Calculated properties

1. β-Si3N4(0001) with 6.0 surface NH2 and 6.0 surface NH species per square nanometre, reaction N-H* + Mn(iPr-amd)2 → N-Mn(iPr-amd)* + HiPr-amd (first ligand exchange; iPr-amd = N,N'-diisopropylacetamidinato), 1.50 nm² simulation cell: rev-vdW-DF2//r²SCAN+rVV10 (remark: not checked against measurements) ΔE_ads before reaction (negative if bound) -0.70 eV, E_rxn (separated products vs. separated reactants) 0.35 eV, reaction energy for the lowest-energy site found, between separated reactants and separated products 0.15 eV, reaction energy ΔE, separated reactants → adsorbed products (before desorption) -0.41 eV, desorption energy of the gas-phase product 0.76 eV
2. clean GaN(10-10), reaction Ga(CH3)3(g) → Ga(CH3)2* + CH3* (dissociative adsorption; Ga(CH3)2 goes to the N atom and CH3 to the In atom) at two bonded surface atoms (bare In and bare N), 1.32 nm² cell: ωB97M-V//r²SCAN+rVV10 (remark: not checked against measurements) ΔE_ads before reaction (negative if bound) -2.03 eV, reaction energy ΔE, separated reactants → product -3.00 eV
3. (101)-oriented alpha-cristobalite SiO2 with a silanol number of 4.9 OH/nm2 (all single silanols), reaction O-AlMe2* + iPrOH → O-AlMe(OiPr)* + CH4 (co-reactant's ligand exchange; following O-H* + AlMe3 → O-AlMe2* + CH4; the grafted Al is bonded to one O and one OH of the surface), computational cell spanning 1.63 nm^2: HSE06-D3(BJ)//r²SCAN+rVV10 with a ωB97M-V cluster correction (remark: not checked against measurements) pre-reaction adsorption energy (negative = energetically favorable) -1.06 eV, energy of reaction ΔEr (reactants and products both separated) -1.10 eV, ΔE (separated reactants → adsorbed products, before desorption) -1.39 eV, E_des of the gas-phase product 0.29 eV
4. otherwise clean GaAs(111)A with the 2×2 reconstruction, reaction AsH3(g) + Cl* → AsH2* + HCl(g) (exchange with a surface group; the molecule's H atom bonds to the surface group's Cl atom, and the rest of the molecule stays on the surface) at a surface Ga atom, H bonded to a neighbouring As, A = 1.66 nm² per cell: ωB97M-V//r²SCAN+rVV10 (remark: not checked against measurements) ΔE_ads before reaction (negative if bound) -0.55 eV, E_rxn (separated products vs. separated reactants) 1.03 eV, reaction energy ΔE, separated reactants → adsorbed products (before desorption) 0.58 eV, desorption energy of the gas-phase product 0.45 eV
5. β-phase ZrF4(100) with a single added ZrF4 unit, ligand transfer F* + HI → I* + HF, which hands I to the added Zr atom (originally bonded to 6 F), in-plane supercell area: 1.54 nm2: RPBE//r²SCAN+rVV10 (remark: not checked against measurements) adsorption energy of the reactant in the initial state, negative when bound 0.10 eV, reaction energy at infinite separation of both reactants and products 0.55 eV, reaction energy before product desorption, relative to the separated reactants 0.38 eV, desorption energy of the volatile product 0.17 eV
6. TiO2 (rutile, P4₂/mnm, clean (110) surface), etch step *TiCl + HCl(g) → *TiCl-Cl + H (on 1 O) (HCl splitting its H-Cl bond; once the site has reacted with 1 HCl), in-plane supercell area: 1.15 nm2: HSE06-D3(BJ)//r²SCAN+rVV10 (remark: not checked against measurements; sensitive to the slab's thickness) adsorption energy of the reactant in the initial state, negative when bound -0.70 eV
7. Si(100)-(2×1), with one NH2 and one H on each dimer, and every NH2 on the same side of the row, reaction N-H* + SiH2Cl2 → N-SiH2Cl* + HCl (first ligand exchange), 1.18 nm² cell: ωB97M-V//r²SCAN+rVV10 with a CCSD(T) cluster correction (remark: not checked against measurements) ΔE_ads before reaction (negative if bound) -0.45 eV
8. GaN(0001), with OH on three in four of the top Ga atoms and H2O on the rest, reaction O-H* + Si2Cl6 → O-Si(SiCl3)Cl2* + HCl (first ligand exchange; SiCl3 = trichlorosilyl), 1.05 nm² cell: r²SCAN+rVV10 (remark: not checked against measurements; a more strongly bound state lies off this path; other bonds change too; the polar slab has an unscreened field) ΔE_ads before reaction (negative if bound) -0.65 eV
9. bare Al(111), reaction Si2H6 → SiH3* + SiH3* (dissociative adsorption), 1.10 nm² cell: RPBE//r²SCAN+rVV10 (remark: not checked against measurements) ΔE_ads before reaction (negative if bound) 0.14 eV, best-site reaction energy, separated reactants to product (best of the sites found) 0.24 eV
10. β-PbF2(111), ligand transfer F* + Si(CH3)4 → CH3* + SiF(CH3)3, which hands CH3 to a top Pb atom (originally bonded to 7 F), 1.35 nm² cell: RPBE//r²SCAN+rVV10 (remark: not checked against measurements) adsorption energy of the reactant in the initial state, negative when bound 0.48 eV, overall reaction energy for the lowest-energy surface structure found, separated reactants to separated products 2.48 eV
11. hydroxylated wz-ZnO ((10-10)) with surface densities of 3.0 terminal OH, 3.0 bridging OH and 3.0 H2O per nm², reaction O-H* + BCl3 → O-BCl2* + HCl (first ligand exchange), 1.34 nm² simulation cell: RPBE//r²SCAN+rVV10 (remark: not checked against measurements; other bonds change too) ΔE_ads before reaction (negative if bound) -0.60 eV, E_rxn (separated products vs. separated reactants) -0.27 eV
12. hydroxylated α-Al2O3(0001), with 15.3 bridging OH per nm², reaction O-H* + Fe(iPr-amd)2 → O-Fe(iPr-amd)* + HiPr-amd (first ligand exchange; iPr-amd = N,N'-diisopropylacetamidinato), 1.37 nm² cell: HSE06-D3(BJ)//r²SCAN+rVV10 (remark: not checked against measurements) ΔE_ads before reaction (negative if bound) -1.52 eV, E_rxn (separated products vs. separated reactants) -0.62 eV, reaction energy for the lowest-energy site found, between separated reactants and separated products -0.97 eV, reaction energy ΔE, separated reactants → adsorbed products (before desorption) -1.60 eV, desorption energy of the gas-phase product 0.97 eV
13. Ge(100)-(2×1):H,SH in which every dimer carries one SH and one H and every SH sits on the same side of the row, etch step (*Ge)2(*GeH)Ge(SH) + HF(g) → (*Ge)(*GeH)GeF(SH) + *GeH (HF breaking the Ge-Ge back bond), site Ge, bonds at the start: S 2.26 Å, Ge 2.45 Å, Ge 2.46 Å, Ge 2.50 Å, 1.28 nm² cell: rev-vdW-DF2//r²SCAN+rVV10 (remark: not checked against measurements) adsorption energy of the reactant in the initial state, negative when bound -0.45 eV, ΔE_rxn (separated reactants → product) 0.43 eV, minimum ΔE_rxn over the sites sampled (separated reactants → product) 0.23 eV
14. bare Si0.5Ge0.5(100), with buckled dimers (p(2×2)), etch step SF4(g) → F (on 1 Si) + SF3 (on 1 Ge) (SF4 breaking its S-F bond), 1.22 nm² cell: HSE06-D3(BJ)//r²SCAN+rVV10 (remark: not checked against measurements; one random arrangement of the alloy) energy of adsorption before reaction (negative = favourable) -0.40 eV, ΔE (separated reactants → product) -3.54 eV
15. (0001) facet of LaF3, ligand transfer F* + CF3COOH → CF3COO* + HF, which hands CF3COO to a top La atom (originally bonded to 9 F), in-plane supercell area: 1.33 nm2: HSE06-D3(BJ)//r²SCAN+rVV10 (remark: not checked against measurements) adsorption energy of the reactant in the initial state, negative when bound -1.01 eV, reaction energy at infinite separation of both reactants and products -0.25 eV, reaction energy before product desorption, relative to the separated reactants -0.88 eV, desorption energy of the volatile product 0.63 eV
16. hydroxylated bixbyite In2O3(111), with 3.4 bridging OH per nm², reaction O-ZnMe* + H2O → O-Zn(OH)* + CH4 (co-reactant's ligand exchange; following O-H* + ZnMe2 → O-ZnMe* + CH4; the grafted Zn is bonded to one O and one OH of the surface), 1.78 nm² cell: rev-vdW-DF2//r²SCAN+rVV10 (remark: not checked against measurements) ΔE_ads before reaction (negative if bound) -0.95 eV, E_rxn (separated products vs. separated reactants) -0.21 eV, reaction energy for the lowest-energy site found, between separated reactants and separated products -0.61 eV, reaction energy ΔE, separated reactants → adsorbed products (before desorption) -0.44 eV, desorption energy of the gas-phase product 0.23 eV